When Cu3In2AlO6(010) surface (C2/m) (4.8 Å film) is calculated with DFT-PBE, the ionization potential (IP) is 4.32 eV. We ran DFT-PBEsol on the (010) surface of AlIn5As6 (Cm) (12.8 Å film) and found that its ionization potential (IP) is 4.94 eV. We ran revPBE on NaNbO2(11-20) surface (P63/mmc) (7.4 Å film) and found that its ionization potential (IP) is 1.94 eV. When an atomically thin sheet of Sn2Ge6S3Se5 is calculated with DFT-r2SCAN (remark: doubtful: it relaxed to a cell whose proportions differ from the given one's by over 8%), the ionization potential (IP) is 5.03 eV. We ran vdW-DF-cx on an atomically thin sheet of Hf3S4Se2 (Cm) (2 layers) (remark: doubtful) and found that its ionization potential (IP) is 5.95 eV. We ran DFT-PBE on MgZnO2(11-20) surface (P3m1) (9.9 Å film) and found that its ionization potential (IP) is 5.76 eV. In the lab, SiO2 (amorphous) shows an ionisation energy of 9.4 eV. We ran vdW-DF-cx on α-quartz SiO2(0001) surface (5.5 Å film) and found that its ionization potential (IP) is 8.39 eV. When the (11-20) surface of Zn2SSe (P3m1) (5.8 Å film) is calculated with DFT-PBEsol, the ionization potential (IP) is 6.07 eV. When InAlP2(110) surface (Pmc21) (10.4 Å film) is calculated with rVV10, the ionization potential (IP) is 5.52 eV. When InAl2P3(11-20) surface (P3m1) (8.0 Å film) is calculated with DFT-PBE, the ionization potential (IP) is 5.60 eV. When an atomically thin sheet of W2SSe3 (P2/m) (1 layer) is calculated with DFT-PBE (remark: doubtful), the ionization potential (IP) is 5.36 eV. When YSc2In2N5(110) surface (C2/m) (9.4 Å film) is calculated with rVV10, the ionization potential (IP) is 4.22 eV. We ran DFT-PBEsol on GaAlN2(100) surface (Pmn21) (9.4 Å film) and found that its ionization potential (IP) is 5.92 eV. When the (010) surface of LiAsSe2 (Cc) (13.5 Å film) is calculated with DFT-PBE, the ionization potential (IP) is 5.17 eV. When the (0001) surface of 4H-Ge (P63/mmc) (13.4 Å film, hydrogen-capped) is calculated with DFT-PBEsol, the ionization potential (IP) is 4.32 eV. When the (100) surface of GeSi3 (Pmn21) (5.8 Å film, hydrogen-capped) is calculated with DFT (LDA), the ionization potential (IP) is 4.68 eV. When GaAl2P3(010) surface (Cc) (11.7 Å film) is calculated with optB88-vdW, the ionization potential (IP) is 5.59 eV. Experimentally, AlN (P63mc) has an ionisation energy of 9.5 eV (air-exposed epitaxial film, unchanged after sputter and anneal, synchrotron ARUPS). We ran PBE+D2 on AlN(11-20) surface (9.3 Å film) and found that its ionization potential (IP) is 5.84 eV. When Cd2Zn3S3Te2(11-20) surface (R3m) (4.2 Å film) is calculated with DFT-PBE, the ionization potential (IP) is 5.74 eV. When Zn2CdS3(100) surface (Cmc21) (17.8 Å film) is calculated with HSE06@PBE, the ionization potential (IP) is 6.95 eV. When a sheet of HfZrSn2S8 (Pm) (1 layer) is calculated with r2SCAN+D3(BJ), the ionization potential (IP) is 6.94 eV. We ran DFT-PBE on HfFeSe(110) surface (F-43m) (4.1 Å film) (remark: doubtful) and found that its ionization potential (IP) is 3.58 eV. We ran PBE0 on InScAl2O6(010) surface (P21/c) (10.3 Å film) and found that its ionization potential (IP) is 7.53 eV. When γ-LiAlO2(001) surface (4.7 Å film) is calculated with HSE06@PBE, the ionization potential (IP) is 7.35 eV. When SrCaPCl(110) surface (P4/mmm) (12.1 Å film) is calculated with DFT-r2SCAN, the ionization potential (IP) is 3.49 eV. We ran AM05 on ScCu2AlO4(11-20) surface (P-3m1) (4.5 Å film) and found that its ionization potential (IP) is 4.14 eV. We ran DFT (LDA) on In5P2Sb3(100) surface (Imm2) (4.4 Å film) and found that its ionization potential (IP) is 5.20 eV. We ran DFT (LDA) on the (11-20) surface of InAlNSb (R3m) (7.7 Å film) and found that its ionization potential (IP) is 4.70 eV. When a (11-20) thin film of LiGaTe2 (about 11 Å thick (on the ordered crystal's own axes)) is calculated with vdW-DF-C09, the ionization potential (IP) is 5.06 eV. When a (0001) thin film of MgTiO3 (about 9 Å thick, with Sn for the outermost Ti) is calculated with DFT-HSE06, the ionization potential (IP) is 6.63 eV. We ran PBE0@PBE on α-GeTe(11-20) surface (R3m) (12.7 Å film) and found that its ionization potential (IP) is 5.32 eV. Experiment gives BaSe (cubic, Fm-3m) an ionisation energy of 4.7 eV (298 K, photoelectric threshold). We ran TPSS on the (001) surface of rock-salt BaSe (Fm-3m) (13.1 Å film) and found that its ionization potential (IP) is 4.20 eV.